[HSE06] beta-silicon nitride, C_Si, charge -3, spin 1/2, about C1 symmetry, nucleus: Si with 4 N at 1.72 to 1.77 Å, 2.92 Å from the atom with the most spin (remark: this charge is never the stable one; the isotropic part lacks core polarization): principal ²⁹Si hyperfine value (smallest in size) = -21.6 MHz, principal ²⁹Si hyperfine value (middle in size) = -22.3 MHz, principal ²⁹Si hyperfine value (largest in size) = -29.0 MHz
[rev-vdW-DF2] Mo(PF2)(PF3)3(ads) → Mo(PF3)3(ads) + PF2(ads) on Mo(110) (remark: this method puts whole depositions too far uphill): reaction energy (each species adsorbed separately) = -0.36 eV
[GGA-PBEsol] interfacial O in the Rh(111)/Ti-TiN(111) coincidence interface (Ti-terminated TiN), solute coverage 1 atom per 1.00 nm², 16:13 coincidence cell, 13.9° rotation, TiN strained -0.4% and -0.4% (remark: the same calculation in r2SCAN missed its lab check; an idealized interface, with no sites tried inside the TiN; the conductor would break within itself first): Rice-Wang change in the work of separation per solute atom (negative if embrittling) (solute on the Rh fracture surface) = -0.65 eV
[B2GP-PLYP-D3(BJ)//ωB97X-D3(BJ)] the gas-phase dissociative electron attachment e⁻ + C2F6 → C2F5 + F⁻, parent molecule: hexafluoroethane (remark: not checked against measurements): thermochemical threshold energy at 0 K = 1.88 eV
[r²SCAN] CuAl2 (space group I4/mcm), interstitial Ar, most stable site, Ar next to 8 Al and 4 Cu, host Al displaced off the lattice sites (remark: rough, from a coarse k-mesh): relaxation volume = 38.6 Å³
[r2SCAN+rVV10] Si (001) (2×1 phase, H-capped elsewhere), band of the bend of GeH bonded to Ge and Si (the higher in wavenumber of 2 such; one mode per cell) at the reacting site after the step GeH3* → GeH* + H2(g) (at the two atoms of one dimer (Ge-GeH3 and Ge-H)), cell covering 2.4 square nanometres (remark: the product may have lower forms): harmonic wavenumber = 653 cm-1, harmonic wavenumber with D in place of H = 464 cm-1
[PBEsol on rescaled r2SCAN geometries] RhAl (space group Pm-3m), free-standing 1.05 nm thick (110) film, 5 atomic layers, with 8 O atoms/nm² adsorbed in an ordered layer on the top face, 300 K, current along [1-10] (remark: not checked against measurements): ballistic conductance per width = 4.21 G₀/nm, ballistic conductance per cross-sectional area = 0.310 ×10¹⁵ S/m², ratio to the bulk's ballistic conductance per area = 0.734, ratio to the bulk's conductivity (at the same constant relaxation time) = 0.438, ratio to the clean film's ballistic conductance (along the same crystal direction) = 0.798
[r²SCAN] polar orthorhombic (Pca21) ZrO2 with N on 3.12% of the anion sites and compensating vacancies on 1.56% of the O sites, (001) film at +2% biaxial strain, Zr32O61N2 cell (remark: not checked against measurements): calculated band gap (counting any defect levels) = 3.55 eV
[r2SCAN-D4//ωB97X-D3(BJ)] gas-phase dissociative electron attachment e⁻ + MoO2Cl(OiPr) → MoOCl(OiPr)⁻ + O (remark: not checked against measurements): thermochemical threshold energy at 0 K = 5.32 eV
[transition-state theory on rev-vdW-DF2//r2SCAN+rVV10] bare amorphous HfO2, reaction Hf(NEtMe)4 → Hf(NEtMe)3* + NEtMe* (Hf(NEtMe)4 = tetrakis(ethylmethylamido)hafnium), 1.19 nm² cell, gas at 10 Pa (remark: this method missed its lab check on sticking probabilities; crowded by its periodic images; one patch of a glass that a learned potential made; the adsorbed molecule has a nearly broken bond): Arrhenius activation energy of the reaction from the adsorbed state (250 °C) = 0.35 eV, log10 of the rate constant of the reaction from the adsorbed state in s⁻¹ (250 °C) = 8.7
[HSE06] gallium zinc oxide (amorphous, 1 Ga per 1 Zn), O vacancy (charge +1; the missing O was bonded to 2 Ga and 1 Zn; nearest metals Zn at 1.9 Å, Ga at 2.1 Å, Ga at 2.3 Å, Ga at 3.2 Å and Zn at 3.2 Å) (remark: not checked against measurements; a learned potential made the glass; it may ionize in a larger cell): energy relative to the mean of the two neighbouring charge states (positive if this form is never stable) = 1.04 eV
[ωB97M-V//ωB97X-D3(BJ)] dissociative (e,2e) reaction of gas-phase YCl3(C2H4) leading to neutral YCl2(C2H4) and the Cl⁺ ion (remark: not checked against measurements): thermochemical threshold energy at 0 K = 17.83 eV
[HSE06] alpha-quartz SiO2 (space group P3221), N on O's site next to interstitial F, charge +1, spin 1/2, about C1 symmetry, nucleus: O with 2 Si at 1.58 to 1.63 Å, 2.73 Å from the atom with the most spin: isotropic ¹⁷O hyperfine coupling a = -0.79 MHz, axial ¹⁷O hyperfine coupling b (A∥ = a + 2b) = -4.24 MHz, quadrupole coupling eQVzz/h of ¹⁷O = -5.35 MHz, field-gradient asymmetry η = 0.33, net spin on the atom (in its Voronoi cell) = 0.021 electrons, net p spin on the atom (in its PAW sphere) = 0.019 electrons
[GGA-PBEsol] Sb substituting for Si at the (112)[1-10] symmetric tilt grain boundary in C11b WSi2, one solute atom per 0.82 nm² (remark: not checked against measurements): Rice-Wang change in the work of separation per solute atom (negative if embrittling) (solute at its most stable site on either fracture surface) = -1.89 eV
[r2SCAN-D4//ωB97X-D3(BJ)] loss of Cl⁻ from PdCl2 on gas-phase electron attachment to leave neutral PdCl (remark: not checked against measurements): thermochemical threshold energy at 0 K = -0.84 eV
[r2SCAN on r2SCAN+rVV10 geometries] bare a-InGaZnO4, O atom (in HO2; bonded to H and O, and to Zn of the surface) of reacted H2O2 (split into HO2 (on Zn) and H (on O)), coverage = 0.86/nm2 (remark: one small patch, and a learned potential made the glass; other products may be lower; less sure, as electrons probably drifted into a level that the hole pulls down): Bader charge of O (with the core hole, counting its charge) = -0.51 e, adsorbate's gain of Bader electrons with the core hole (which overstates the charge transfer) = 0.32
[PBEsol on HSE06 geometries] BN (space group F-43m), interstitial B, charge +2, spin 1/2, about C3v symmetry, nucleus: B with 4 N at 1.53 to 1.60 Å, 2.33 Å from the atom with the most spin, mean of 3 alike (remark: this charge is never the stable one): isotropic ¹¹B hyperfine coupling a = 20.7 MHz, axial ¹¹B hyperfine coupling b (A∥ = a + 2b) = 2.49 MHz, quadrupole coupling eQVzz/h of ¹¹B = 0.96 MHz, net spin on the atom (in its Voronoi cell) = 0.024 electrons
[rev-vdW-DF2] sublimation 1/2 Zn2(C5H15N2Si)2(Et)2(s) → ZnC7H20N2Si(g) (C5H15N2Si has SMILES CN(C)[N-][Si](C)(C)C), molecular crystal, space group P-1, 1 formula unit per primitive cell, an ordered model of a disordered crystal (remark: this method missed its lab check on differences between like compounds; this functional's sublimation energies depend on the pseudopotentials): static sublimation energy (no vibrations) = 103.9 kJ/mol, sublimation enthalpy at 298 K (estimated as the static energy minus 2RT) = 98.9 kJ/mol
[DD-PBE0 on HSE06 geometries] wurtzite gallium nitride (space group P63mc), V_Ga-F_i pair, charge +1, spin 3/2, about C3v symmetry, nucleus: Ga with 4 N at 1.93 to 1.94 Å, 1.93 Å from the atom with the most spin, mean of 3 alike (remark: a state with opposed spins is lower; the ground state is unsure): quadrupole coupling eQVzz/h of ⁶⁹Ga = 11.0 MHz, net spin on the atom (in its Voronoi cell) = -0.001 electrons
[RPBE//rev-vdW-DF2] adlayer of tmeda on Ni/Si-terminated NiSi(111), 1.16 nm² cell, tmeda: tetramethylethylenediamine (remark: not checked against measurements): mean adsorption energy per adsorbate (negative if bound) (0.9 per nm²) = 0.08 eV, mean adsorption energy per adsorbate (negative if bound) (1.7 per nm²) = 0.14 eV, mean adsorption energy per adsorbate (negative if bound) (2.6 per nm²) = 0.20 eV
[detailed balance with unit sticking on RPBE//rev-vdW-DF2] Cl* on Rh(111) (remark: the same calculation in rev-vdW-DF2 missed its lab check on binding energies): log10 of the desorption rate constant in s⁻¹ (200 °C) = -16.5, log10 of the desorption rate constant in s⁻¹ (300 °C) = -11.1, log10 of the desorption rate constant in s⁻¹ (400 °C) = -7.3
[r²SCAN] alpha-aluminum oxide (space group R-3c), V_O, total spin moment of 0 μB in the 0 charge state and 1 μB in the -1 charge state (remark: one charge is never the lowest (negative U); from an extrapolated curve; such values missed their lab check): relaxation energy (charge -1, from the geometry of charge 0) = 1.52 eV, Huang Rhys factor (charge -1, from the geometry of charge 0) = 35
[HSE06 on r2SCAN geometries] indium gallium oxide (amorphous, 1 In per 2 Ga), In atom (bonded to 6 O; 3.86 Å from the defect) at an O vacancy (charge +2; the missing O was bonded to 1 In and 2 Ga; nearest metals Ga at 2.1 Å, In at 2.1 Å, Ga at 2.2 Å, Ga at 2.6 Å and Ga at 3.4 Å) (remark: such values missed their lab check, which had only other elements; a learned potential made the glass; includes a lasting rearrangement of the glass): quadrupole coupling C_Q of ¹¹⁵In = 112 MHz
[GGA-PBEsol] SrTiO3/CaZrO3 superlattice (perovskite structure, (001) orientation), 1:1 cation layers per repeat, no external stress (remark: not checked against measurements): energy relative to 0.5 perovskite SrTiO3 + 0.5 perovskite CaZrO3 = 130.7 meV per formula unit
[vdW-DF2] SiHMe3 adsorbed on bare W(110), coverage 0.88 per nm², reacted: split into SiC3H9 (on W) and H (on W), 1 Si-H bond opened (remark: the same calculation in r2SCAN+rVV10 missed its lab check; other products may be lower): reactive adsorption energy from the gas (negative if exothermic) = -0.78 eV
[RPBE-D3//r2SCAN+rVV10] SiCl4 on the clean wurtzite ZnO(10-10) surface, coverage 0.75 per nm², reacted: split into SiCl3 (on O and Zn) and Cl (on Zn), 1 Si-Cl bond opened (remark: not checked against measurements; other products may be lower): reactive adsorption energy from the gas (negative if exothermic) = -2.44 eV
[ωB97M-V/SMD//B3LYP-D4] Al(OH)2(H2O)-NHAl(OH)2(H2O) + HF2⁻ + NH4⁺ reaction (aqueous, Al-N cleavage, AlN cluster model), microsolvated by 3 additional H2O, c(preassociated etchant) = 1 mol/L, entering ligand first adds to the metal center (remark: this method missed its lab check; the metal has fewer neighbors than in many solids, so may react far more easily than its film; the metal may hold too few waters; ωB97M-V's barriers on metals are below measured ones; forms with a further bridge, which can be much lower, were left out): gas-phase electronic part of the Gibbs energy barrier at 25 °C = 55.2 kJ/mol, continuum solvation part of the Gibbs energy barrier at 25 °C = -2.7 kJ/mol, zero-point part of the Gibbs energy barrier at 25 °C = -9.0 kJ/mol, thermal enthalpy part of the Gibbs energy barrier at 25 °C = 1.1 kJ/mol, entropic (-TΔS) part of the Gibbs energy barrier at 25 °C = -2.9 kJ/mol
[PBEsol ΔSCF on r2SCAN+rVV10 geometries] clean Cu(111), surface Cu atom (bonded to 9 Cu, and to In of the adsorbate; level with the adsorbate-free surface's top heavy atom; one of 3 alike) beside intact adsorbed InMe3, coverage = 1.14/nm2 (remark: its lab check passed, but had no case like this; at best metastable, as a reacted form is lower): core-level Cu 2p3/2 binding energy (from the Fermi level, calibrated to one measured line) = 932.63 eV, core-level Cu 2p3/2 binding-energy shift (relative to the substrate's own line) = -0.18 eV
[harmonic transition-state theory on rev-vdW-DF2] SiBr3Cl(a) → SiBr2Cl(a) + Br(a) on the Si-terminated (110) face of Mo3Si (remark: this method missed its lab check on barriers; DFT didn't follow the whole path): log10 of the forward rate constant in s⁻¹ (200 °C) = 11.7, log10 of the forward rate constant in s⁻¹ (300 °C) = 11.8, log10 of the forward rate constant in s⁻¹ (400 °C) = 12.0, log10 of the backward rate constant in s⁻¹ (300 °C, per site at unit coverages) = -2.5, log10 of the reaction probability per collision from the gas (300 °C) = -0.3
[LDA] Pca2₁ HfO2 with 6.25% Ti on the cation sites, (111) film, biaxial strain ε = -1%, one quasi-random cation arrangement in a Hf30Ti2O64 cell (remark: not checked against measurements): mean static permittivity (at fixed strain) = 21.9, static permittivity normal to the film (at fixed strain) = 22.8, mean optical permittivity = 5.33, static permittivity along the long axis a (at fixed strain) = 19.8, static permittivity along b (at fixed strain) = 24.4, static permittivity along the polar axis c (at fixed strain) = 21.5
[a collision-limit estimate on CCSD(T)//PBE0-D3(BJ)] gas-phase reaction AsH2Ph → AsH2 + Ph (remark: not checked against measurements): log10 of an upper bound on the high-pressure rate constant in s⁻¹ (200 °C) = -15.4, log10 of an upper bound on the high-pressure rate constant in s⁻¹ (300 °C) = -9.6, log10 of an upper bound on the high-pressure rate constant in s⁻¹ (400 °C) = -5.5
[r2SCAN+rVV10] a single Mo adatom on Ir(111) with a quarter monolayer of I (remark: the adatom is metastable, as it's lower once it enters or rearranges the surface; the slab's magnetism may be an artefact; the added element's arrangement is assumed): distance to the nearest Ir atom (at its lowest site) = 2.31 Å, height above the clean surface's outermost atom (at its lowest site) = -0.35 Å, Bader charge (at its lowest site) = 1.05 e, magnitude of its Hirshfeld spin moment (at its lowest site) = 0.00 μB